DFT results

KGaO2 (potassium metagallate) (Pbca); derived from HSE06, and from the study of self-trapping (r²SCAN, with the carrier's self-interaction removed), with any spin-orbit correction; calculated band gap (including any spin-orbit correction) minus the self-trapped hole level depth: 3.01 eV
Rh5IrAs3 (I-4m2); r²SCAN; density: 11.15 g/cm^3; E_compound − E_competing phases: 38 meV atom⁻¹; cohesive energy of the solid: 5.22 eV/atom; density of states at the Fermi energy: 0.34 per eV per atom